First-principles data

crystal  space group  functional  remark  excess enthalpy over a mechanical mixture of Pmm2 Ti2TaMoSi4 and Pmm2 Ti2TaWSi4 [meV/atom]
WMoTa2Ti4Si8  Amm2, no. 38  SCAN  doubtful: it includes the strain energy of another functional's geometry  -0.399